Calculated properties

crystal & symmetry & case & method & remark & result \\
\hline
yttrium copper oxide (YCu$_{2}$O$_{4}$) & #15 & - & r2SCAN+U & - & shear modulus 72 GPa; Young's modulus 191 GPa \\
CoSeS & #198 & - & r²SCAN & - & net magnetic moment 0.33 μB per atom \\
Li$_{7}$Be$_{4}$Mo$_{9}$Si$_{14}$N$_{36}$ & #38 & - & r2SCAN+rVV10 & - & volume 9.5 Å³ per atom \\
Bi$_{3}$Mn$_{2}$SbSeS$_{7}$ & #11 & - & r2SCAN+rVV10 & - & largest atomic moment 4.26 μB; magnetisation 0.00 T; lead of parallel spins over the best other order -18 meV per magnetic atom \\
Ta10Nb5HgBi2 & P4/mmm & - & r²SCAN & - & density 13.24 g/cm³; energy above competing phases 27 meV/atom; cohesive energy 6.49 eV/atom; states at Fermi level 1.00 per eV per atom \\
La-Ni compound La$_{7}$Ni$_{17}$ & #5 & - & r²SCAN & - & volume 15.9 Å³ per atom \\
Cs2Rb2BaSrTh2O8 & C2/m & - & G0W0@r2SCAN & - & calculated band gap by G0W0 4.56 eV \\
Y-Cd-Ga compound YCd$_{2}$Ga & #51 & - & r²SCAN & - & net magnetic moment 0.00 μB per atom \\
dicalcium aluminate (Ca$_{2}$Al$_{2}$O$_{5}$) & #55 & (110) slab & r²SCAN & - & surface energy 1.09 J/m² \\
Cs$_{2}$LaSb$_{4}$O$_{12}$Cl & #148 & - & r2SCAN+rVV10 & - & calculated band gap 3.04 eV \\
La-Co-Al compound LaCo$_{2}$Al$_{2}$ & #139 & (001) slab & r²SCAN & - & surface energy 0.43 J/m² \\
Sr-Hg-Ga compound Sr$_{2}$HgGa & #225 & - & r²SCAN & - & density 6.10 g/cm³; cohesive energy 2.22 eV/atom; states at Fermi level 0.74 per eV per atom \\
HfTi$_{3}$Si$_{4}$O$_{16}$ & #115 & - & HSE & - & calculated band gap with spin-orbit coupling 4.29 eV \\
Ga$_{8}$Si$_{48}$Te$_{7}$(01-12) surface & #160 & - & r2SCAN+D4 & may be polar & surface energy 1.23 J/m² \\
AlPoAt & Pnma & (010) surface & r2SCAN+rVV10 & - & ionization potential 5.49 eV \\
sodium zinc tin arsenide (Na$_{2}$ZnSn$_{2}$As$_{4}$) & #115 & - & r2SCAN+rVV10 & - & bulk modulus 48 GPa \\
InAs3O9 & P-1 & (011) surface & r²SCAN & perhaps lowered by a distortion & surface energy 0.62 J/m² \\
Zn$_{2}$GaPN$_{4}$ & #31 & - & r²SCAN & - & density 5.62 g/cm³; cohesive energy 4.12 eV/atom \\
barium platinum oxide (Ba$_{4}$PtO$_{6}$) & #167 & - & r²SCAN & - & net magnetic moment 0.00 μB per atom \\
lithium barium aluminum nitride (LiBaAl$_{3}$N$_{4}$) & #88 & - & G0W0 with the Bethe-Salpeter equation (from r2SCAN) & - & energy of the lowest direct exciton by G0W0 and the Bethe-Salpeter equation 3.96 eV; calculated binding energy of the exciton that the optical gap counts 0.42 eV \\
lead tin oxide (PbSn$_{3}$O$_{8}$) & #65 & - & HSE & - & calculated least direct gap 1.83 eV; calculated band gap with spin-orbit coupling 1.86 eV \\
Ta-W-Mo compound TaW$_{2}$Mo & #1 & - & r²SCAN & - & net magnetic moment 0.00 μB per atom \\
lithium calcium palladium hydride (Li$_{2}$Ca$_{2}$Pd$_{2}$H) & #115 & - & r²SCAN & - & density 4.08 g/cm³; cohesive energy 2.97 eV/atom; states at Fermi level 0.28 per eV per atom \\
lithium titanyl arsenate (LiTiO(AsO$_{4}$)) & #14 & (100) slab, against: Si & r2SCAN+rVV10 & - & semilocal ionisation energy 7.99 eV; semilocal electron affinity 4.52 eV \\